DFT results

crystal	symmetry	theory	result
Nb2Te6I	P21/c	r2SCAN+rVV10	hole density of states mass 3.3 m_e; effective density of valence states at 300 K 1.5e+20 per cm³; distance to the next valence band 0.00 eV
Pd6Ca2Ge	R-3m, No. 166	r²SCAN	states at the Fermi level per eV per atom of its element (Ca 3d) 0.10; states at the Fermi level per eV per atom of its element (Pd 4d) 0.13; states at the Fermi level per eV per atom of its element (Ge 4s) 0.027; states at the Fermi level per eV per atom of its element (Ge 4p) 0.40